DFT results

Crystal & Symmetry & System & Functional & Result \\
\hline
Ba6Sr2Pt3P3 & R3 & - & r2SCAN meta-GGA & V/N 31.6 Å³ per atom \\
hBN with C on B(-1,-1) B(-1,-2) N(-1,-2) N(-1,0) at (+2, +2)% strain & - & - & ΔSCF with r2SCAN & triplet level above the ground state 0.995 eV \\
tetragonal Cu$_4$S$_4$Ti & I$\bar{4}$2m & (0 0 1) facet & HSE06, with the vacuum from r2SCAN+rVV10 & HSE06 ionization potential 6.85 eV; electron affinity χ of the lowest-energy surface calculated with HSE06 4.45 eV \\
tetragonal Al$_2$BRu$_2$Sm & P4/mmm & - & r2SCAN meta-GGA & ρ 7.17 g/cm³; energy relative to competing phases -28 meV/atom; density of states at the Fermi level 0.40 per eV per atom \\